{"compound": "AlBAs2", "space_group": "R3m", "method": "r2SCAN meta-GGA", "volume [Å³ per atom]": 18}
{"compound": "LaTa2Ir2", "space_group": "I4/mmm", "method": "vdW-DF2", "volume [Å³ per atom]": 23}
{"compound": "Ni2AuGa", "space_group": "P4/mmm", "system": "(001) in-plane biaxial strain of -1.2%", "method": "r2SCAN meta-GGA", "volume [Å³ per atom]": 13}
{"compound": "MgCd2ZnS4", "space_group": "P3m1", "method": "DFT (PBEsol)", "volume [Å³ per atom]": 23}